Calculated properties

formula	case	theory	remark	result
free-standing (100) slab of polar orthorhombic (Pca21) Hf0.5Zr0.5O2 with 6 cation layers	polar axis c, Hf and Zr in alternate planes, with 1 × (O replaced by 2 F) on each face per 26 Å² cell	r²SCAN+rVV10	not checked against measurements; the k-mesh can miss a band edge	EA (bulk band edge, positive polar face) 3.63 eV; electron affinity from the bulk CBM at the negative polar surface 3.83 eV
m-HfO2 (-101) slab in vacuum (P21/c, 8 cation layers)	with 1 × (O replaced by 2 F) on each face per 35 Å² cell	HSE06 on r²SCAN+rVV10 geometries	not checked against measurements; the k-mesh can miss a band edge	electron affinity from the bulk CBM, averaged over both surfaces 3.87 eV
free-standing ZrO2(111) (cubic P-43m parent phase, thickness of 5 cation layers)	in-plane lattice relaxed, with areas as cut, bare, held to its symmetry	one-shot HSE06 on r²SCAN+rVV10 orbitals and geometries	not checked against measurements; keeps its phase only while its symmetry is held; the k-mesh can miss a band edge	χ (from bulk CBM, face with higher E_vac) 2.64 eV; E_ea relative to the bulk conduction-band edge (face with the lower vacuum energy) 2.54 eV